substrate-free HfO2 film 7 cation layers thick, cut parallel to the (110) plane of the monoclinic P21/c crystal, pristine surface by one-shot HSE06 on r2SCAN+rVV10 orbitals and geometries (remark: not checked against measurements; the k-mesh can miss a band edge) → ionisation energy (face with the higher vacuum level) 6.49 eV, ionisation energy (face with the lower vacuum level) 6.44 eV, electron affinity (face with the higher vacuum level) 1.56 eV, electron affinity (face with the lower vacuum level) 1.51 eV, calculated band gap (counting any surface states) 4.93 eV
free-standing cubic (P-43m) ZrO2(111) slab with 2 cation layers, pristine surface by r2SCAN+rVV10 (remark: not checked against measurements; the film left that phase as it relaxed, and what it became depends on the search; the k-mesh can miss a band edge) → ionisation energy (mean of both faces) 7.16 eV, electron affinity (mean of both faces) 2.79 eV, calculated band gap (counting any surface states) 4.37 eV